Calculated properties

[r2SCAN ΔSCF on r2SCAN+rVV10 geometries] beta-Si3N4 (10-10) (clean surface), C atom (in C3H9Si; bonded to 3 H and Si; C-Si 1.88 Å) of reacted SiMe3Cl (split into C3H9Si (on N) and Cl (on Si)), areal coverage of 0.76 per square nanometer (remark: not checked against measurements; other products may be lower): core-level C 1s binding-energy shift (relative to C bonded to 3 H and Si in gaseous SiMe3Cl) = -0.59 eV, initial-state part of the C 1s shift (relative to C bonded to 3 H and Si in gaseous SiMe3Cl) = 0.58 eV, final-state (screening) part of the C 1s shift (relative to C bonded to 3 H and Si in gaseous SiMe3Cl) = -1.17 eV